Computed values

According to r²SCAN, IrNi (Pmmn) has a log moment slope with log volume of 6.70 and a hydrostatic bulk modulus of 274 GPa. According to r²SCAN, Mo3V2Nb4 (P-3m1) has a log moment slope with log volume of 7.16 and a hydrostatic bulk modulus of 190 GPa. According to r²SCAN, Sc8SbTe3 (Pm) has a log moment slope with log volume of 2.25 and a hydrostatic bulk modulus of 72.7 GPa. At the r²SCAN level, GdH3 (P63/mmc) shows a log moment slope with log volume of 0.01 and a hydrostatic bulk modulus of 82.8 GPa. Measurements on GdH3 (hcp, P-3c1) find a bulk modulus of 80 GPa (pressure derivative fixed at 4, X-ray compression). At the r2SCAN+rVV10 level, MnSnSe4 (P2/m) shows a log moment slope with log volume of 0.37 and a hydrostatic bulk modulus of 26.1 GPa. According to r²SCAN, GaCdGd (P-62m) has a log moment slope with log volume of 0.04 and a hydrostatic bulk modulus of 71.9 GPa. According to r²SCAN, MnLaC2 (Amm2) has a log moment slope with log volume of 0.83 and a hydrostatic bulk modulus of 122 GPa. At the r²SCAN level, NiMn2 (Pnma) shows a log moment slope with log volume of 0.67 and a hydrostatic bulk modulus of 113 GPa.